r2SCAN run on MnWB2 in Amm2 finished: modulus of elasticity in shear = 199 GPa, elastic modulus (E) = 482 GPa
r2SCAN run on Ti3HfO8 in P-1 finished: modulus of elasticity in shear = 70 GPa, elastic modulus (E) = 182 GPa
r2SCAN run on TmB3O6 in Ibam finished: modulus of elasticity in shear = 73.3 GPa, elastic modulus (E) = 191 GPa
r2SCAN run on Sn8RbCs15Br12Cl36 in Pmm2 finished: modulus of elasticity in shear = 6 GPa, elastic modulus (E) = 16 GPa
r²SCAN+rVV10 run on GeIr2S3 in P21 finished: modulus of elasticity in shear = 117 GPa, elastic modulus (E) = 290 GPa
r²SCAN+U run on PtNiO3 in R-3 finished: modulus of elasticity in shear = 79 GPa, elastic modulus (E) = 210 GPa
r²SCAN+D4 run on trigonal Bi2Pt in P31m finished: modulus of elasticity in shear = 20 GPa, elastic modulus (E) = 54 GPa
r2SCAN run on AlGd2SbO7 in Imma finished: modulus of elasticity in shear = 107 GPa, elastic modulus (E) = 271 GPa
r2SCAN run on Bi2TeSe2 in R3m finished: modulus of elasticity in shear = 14 GPa, elastic modulus (E) = 35 GPa
r2SCAN run on Al3ZnIr4 in Im-3m finished: modulus of elasticity in shear = 135 GPa, elastic modulus (E) = 344 GPa
r²SCAN+rVV10 run on Mg3GeTe in R3m finished: modulus of elasticity in shear = 20 GPa, elastic modulus (E) = 52 GPa
r2SCAN run on Zr4S5 in C2/m finished: modulus of elasticity in shear = 54 GPa, elastic modulus (E) = 135 GPa
r²SCAN+U run on ZnCuAsO4 in Pnma finished: modulus of elasticity in shear = 44.8 GPa, elastic modulus (E) = 120 GPa
r²SCAN+rVV10 run on La3CaTe4 in Pm-3m finished: modulus of elasticity in shear = 28 GPa, elastic modulus (E) = 73 GPa
r²SCAN+rVV10 run on AlLiSiTe4 in Pm finished: modulus of elasticity in shear = 9 GPa, elastic modulus (E) = 23 GPa
r²SCAN+U run on NiSrBa3O5 in P4/nmm finished: modulus of elasticity in shear = 25 GPa, elastic modulus (E) = 68 GPa